Compound  Case  Theory  E_vac − EF [eV]
BaCaZn  (110) film, about 11 Å thick, with Sr for the outermost Ba  r²SCAN  2.78
CaIr2ScTa  slab model of the (100) surface, ≈9-Å-thick layer  HSE06  3.40